Task: estimate the r2SCAN+rVV10 result for the (010) surface of (H3O)Al(H5O2)F5·2H2O (space group Pc) (ending in AlF4 over 6 H).
Answer: filled surface states above valence top 0.10 eV and tensile surface stress averaged over directions 0.5 N/m

Task: estimate the r2SCAN result for a (011)-oriented surface of Ba(N₃)Cl (space group P2₁/m) (outermost layer 3 N, subsurface Cl).
Answer: filled surface states above valence top 0.52 eV and tensile surface stress averaged over directions 0.5 N/m

Task: estimate the r2SCAN result for a (101)-oriented surface of NaHoGeO₄ (space group Pnma) (outermost layer a half layer of Na, subsurface 3 O) (remark: 4f levels left out).
Answer: filled surface states above valence top 0.47 eV, empty surface states below conduction bottom 0.37 eV and tensile surface stress averaged over directions 0.2 N/m

Task: estimate the r2SCAN result for the (11-20) surface of Rb2PdC2 (space group P-3m1) (ending in Rb2PdC2 over Rb2PdC2).
Answer: filled surface states above valence top 0.46 eV and tensile surface stress averaged over directions 0.0 N/m

Task: estimate the r2SCAN result for a (001)-oriented surface of Gd(SO₄)(OH) (space group P2₁/c) (outermost layer O, subsurface H, 2 O and S).
Answer: filled surface states above valence top 0.69 eV, empty surface states below conduction bottom 0.18 eV and tensile surface stress averaged over directions 1.6 N/m

Task: estimate the r2SCAN result for the (102) surface of Ca2B2O5 (space group P212121) (ending in O (out of CaBO2) over Ca (out of CaO), BO, O (out of CaO), CaBO (out of CaBO2) and CaO2).
Answer: filled surface states above valence top 0.29 eV, empty surface states below conduction bottom 0.61 eV and tensile surface stress averaged over directions 0.1 N/m

Task: estimate the r2SCAN+rVV10 result for a (1̄11)-oriented surface of C₁₁H₁₁NO₅Zn (space group P1̄) (outermost layer 3 H, subsurface OH₃).
Answer: filled surface states above valence top 0.27 eV and tensile surface stress averaged over directions 0.3 N/m

Task: estimate the r2SCAN result for a (101̄2)-oriented surface of quartz-type BAsO₄ (space group P3₁21) (outermost layer O, subsurface O and BAsO₄).
Answer: filled surface states above valence top 2.08 eV, empty surface states below conduction bottom 0.33 eV and tensile surface stress averaged over directions 0.1 N/m

Task: estimate the r2SCAN+U result for a (001)-oriented surface of Sr₂NiUO₆ (space group P2₁/c) (outermost layer a half layer of Sr₂O₂, subsurface 2 O).
Answer: filled surface states above valence top 0.39 eV and tensile surface stress averaged over directions 0.5 N/m

Q: What does r2SCAN give for a (100)-oriented surface of ZrSi₂O₆ (space group C2/c) (outermost layer 2 O, subsurface Si and O)?
A: The filled surface states above valence top is 0.35 eV, the empty surface states below conduction bottom is 0.41 eV and the tensile surface stress averaged over directions is -0.8 N/m.

Task: estimate the r2SCAN result for a (010)-oriented surface of Ca₂HfS₄ (space group Cmmm) (outermost layer a half layer of HfS₂, subsurface S).
Answer: filled surface states above valence top 0.19 eV and tensile surface stress averaged over directions 0.6 N/m

Task: estimate the r2SCAN result for a (001)-oriented surface of Rh2O3(II)-type Al₂O₃ (outermost layer a half layer of O, subsurface O and Al).
Answer: filled surface states above valence top 1.26 eV, empty surface states below conduction bottom 1.11 eV and tensile surface stress averaged over directions 1.4 N/m